First-principles data

Compound; Space group; System; Theory; Remark; Result
HfZrNbN₃ (hafnium zirconium niobium nitride); No. 44; uniaxial [100] strain of -1%; PET-MAD-S 1.6 (machine-learned potential); -; "elastic strain energy 0.919 meV atom⁻¹; uniaxial stress σ (positive in tension) -2.498 GPa"
Nb₂CoInS₂ (niobium cobalt indium sulfide); No. 6; +3% isotropic strain within the (001) plane; SevenNet-0 (machine-learned potential); -; "elastic strain energy 13.53 meV atom⁻¹; ⟨σ∥⟩ (tension positive) 4.294 GPa"
SnCd₂Se₃ (tin cadmium selenide); No. 139; +2.4% isotropic strain within the (100) plane; PET-OMAD-S (machine-learned potential); -; "elastic strain energy 7.982 meV atom⁻¹; ⟨σ∥⟩ (tension positive) 2.200 GPa"
La₃BePS₄; No. 215; -2% isotropic strain within the (001) plane; DFT-PBEsol; -; "elastic strain energy 6.150 meV atom⁻¹; ⟨σ∥⟩ (tension positive) -1.974 GPa"
BaSrHf2O6; P4/mmm; -2.4% uniaxial strain along [110]; PET-OMat-S (machine-learned potential); -; "elastic strain energy 4.046 meV atom⁻¹; uniaxial stress σ (positive in tension) -5.278 GPa"
Ta2CrV2N5; P3m1; -0.5% uniaxial strain along [0001]; CHGNet 0.3.0 (machine-learned potential); -; "elastic strain energy 0.272 meV atom⁻¹; uniaxial stress σ (positive in tension) -1.890 GPa"
w-BN; No. 186; -1.5% isotropic strain within the (0001) plane; DFT-PBE; -; "elastic strain energy 9.408 meV atom⁻¹; ⟨σ∥⟩ (tension positive) -16.88 GPa"
YGaN₂ (yttrium gallium nitride); No. 156; (0001) in-plane biaxial strain of +2.4%, no out-of-plane cell relaxation; DFT-r2SCAN; doubtful: it includes the strain energy of another functional's geometry; elastic strain energy 7.236 meV atom⁻¹
LiGaO2; Pna21; -1% uniaxial strain along [010]; MACE-MPA-0+D3(BJ) (machine-learned potential); -; "elastic strain energy 0.379 meV atom⁻¹; uniaxial stress σ (positive in tension) -1.122 GPa"
W₃S₅Se; No. 8; +3% isotropic strain within the (001) plane; PBE+D3(BJ); -; "elastic strain energy 27.00 meV atom⁻¹; ⟨σ∥⟩ (tension positive) 7.740 GPa"
PbSe (lead selenide); -; atomically thin sheet, uniaxial strain εyy = -1%, y in-plane and ⊥ shortest lattice vector; GFN1-xTB (tight binding); -; "elastic strain energy 0.494 meV atom⁻¹; uniaxial membrane stress (negative in compression) -0.375 N/m"
Cu₆AlGe (copper aluminum germanide); No. 25; (100) in-plane biaxial strain of +2%, no out-of-plane cell relaxation; SevenNet-l3i5 (machine-learned potential); -; "elastic strain energy 8.433 meV atom⁻¹; ⟨σ∥⟩ (tension positive) 5.078 GPa"
WC-type TaN; -; +0.5% isotropic strain within the (0001) plane; SevenNet-0 (machine-learned potential); -; "elastic strain energy 0.965 meV atom⁻¹; ⟨σ∥⟩ (tension positive) 2.807 GPa"
Si₂N₂O; No. 36; -2% isotropic strain within the (010) plane; DFT-PBEsol; -; "elastic strain energy 9.458 meV atom⁻¹; ⟨σ∥⟩ (tension positive) -6.315 GPa"
MnCdSeTe; No. 8; -0.5% isotropic strain within the (001) plane; SevenNet-l3i5 (machine-learned potential); -; "elastic strain energy 0.289 meV atom⁻¹; ⟨σ∥⟩ (tension positive) -0.303 GPa"
Cd₂HgTe₃ (cadmium mercury telluride); No. 156; [11̄00], [112̄0] shear strain component = +1.5%; DFT-PBEsol; -; "elastic strain energy 0.262 meV atom⁻¹; shearing stress 0.194 GPa"
KNaH₂ (potassium sodium hydride); No. 123; [110], [001] shear strain component = +3%; BLYP+D3(BJ); -; "elastic strain energy 0.703 meV atom⁻¹; shearing stress 0.441 GPa"
chalcopyrite GaCuSe₂; -; +1.6% isotropic strain within the (001) plane; PET-OMAD-S (machine-learned potential); -; "elastic strain energy 2.532 meV atom⁻¹; ⟨σ∥⟩ (tension positive) 1.191 GPa"
GaAlNAs; P3m1; +1% biaxial strain in the (0001) plane; SevenNet-l3i5 (machine-learned potential); -; "elastic strain energy 1.200 meV atom⁻¹; ⟨σ∥⟩ (tension positive) 1.118 GPa"
TiO₂-II; -; +1% isotropic strain within the (100) plane; rigid-ion Morse (force field); -; "elastic strain energy 2.644 meV atom⁻¹; ⟨σ∥⟩ (tension positive) 3.998 GPa"
W₂MoSi₆ (tungsten molybdenum silicide); No. 21; +1% isotropic strain within the (001) plane; DFT-PBEsol; -; "elastic strain energy 3.538 meV atom⁻¹; ⟨σ∥⟩ (tension positive) 4.177 GPa"
SiSn; C2/c; -0.5% biaxial strain in the (001) plane; DFT-PBE; -; "elastic strain energy 0.429 meV atom⁻¹; ⟨σ∥⟩ (tension positive) -0.501 GPa"
CoNi₂Ge₆ (cobalt nickel germanide); No. 139; +0.5% isotropic strain within the (001) plane; MACE-MPA-0 (machine-learned potential); -; "elastic strain energy 0.456 meV atom⁻¹; ⟨σ∥⟩ (tension positive) 0.917 GPa"
MnFeNi₂ intermetallic; No. 47; (001) in-plane biaxial strain of +2%, no out-of-plane cell relaxation; MEAM (force field); -; "elastic strain energy 11.00 meV atom⁻¹; ⟨σ∥⟩ (tension positive) 7.213 GPa"
SiO₂; No. 180; +1.5% isotropic strain within the (112̄0) plane; DFT-PBE; doubtful; elastic strain energy 3.865 meV atom⁻¹
Zn4GeSiO8; I-4; +2.4% shear strain between [001] and [100]; rigid-ion Morse (force field); -; "elastic strain energy 1.457 meV atom⁻¹; shearing stress 1.663 GPa"
Ti₂TaVC₄ (titanium tantalum vanadium carbide); No. 12; (001) in-plane biaxial strain of -4.5%, no out-of-plane cell relaxation; GFN1-xTB (tight binding); -; "elastic strain energy 88.30 meV atom⁻¹; ⟨σ∥⟩ (tension positive) -41.43 GPa"
Co₃Ni₂Si₁₀ (cobalt nickel silicide); No. 166; (112̄0) in-plane biaxial strain of -4.5%, no out-of-plane cell relaxation; PET-OMat-S (machine-learned potential); -; "elastic strain energy 70.99 meV atom⁻¹; ⟨σ∥⟩ (tension positive) -21.50 GPa"
W₃Ge₂Si₄; No. 8; +2.25% isotropic strain within the (100) plane; PET-OMat-S (machine-learned potential); -; "elastic strain energy 19.91 meV atom⁻¹; ⟨σ∥⟩ (tension positive) 9.500 GPa"
Sn2GeSi5; Pm; +4.5% biaxial strain in the (100) plane, other dimensions held; DFT-r2SCAN; -; "elastic strain energy 50.23 meV atom⁻¹; ⟨σ∥⟩ (tension positive) 6.796 GPa"
Cs₂ClBr; No. 99; -1.5% isotropic strain within the (001) plane; PET-OMAD-S (machine-learned potential); -; "elastic strain energy 1.906 meV atom⁻¹; ⟨σ∥⟩ (tension positive) -0.577 GPa"
Mn₂CoNi intermetallic; No. 123; [100], [001] shear strain component = +3.6%; MEAM (force field); -; "elastic strain energy 4.155 meV atom⁻¹; shearing stress 3.210 GPa"